Formula, Case, Method, Remark, Result
zinc in place of an ruthenium atom in amorphous Ru50Zr50, mean over sites, DFT (r2SCAN), not checked against measurements; a learned potential made the glass; some hops differ from the host atom's; sites were chosen for an easy hop of the host's atom, attractive interaction energy with a neighbouring Ru vacancy (negative if repulsive) -0.15 eV
beryllium in place of an ruthenium atom in amorphous Ru50Ti50, mean over sites, RPBE on r2SCAN geometries, not checked against measurements; a learned potential made the glass; sites were chosen for an easy hop of the host's atom, attractive interaction energy with a neighbouring Ru vacancy (negative if repulsive) -0.37 eV; migration energy for exchange with a neighbouring Ru vacancy 0.46 eV
gold in place of an ruthenium atom in amorphous Ru72B28, mean over sites, DFT (r2SCAN), not checked against measurements; a learned potential made the glass; some hops differ from the host atom's; sites were chosen for an easy hop of the host's atom, attractive interaction energy with a neighbouring Ru vacancy (negative if repulsive) 0.42 eV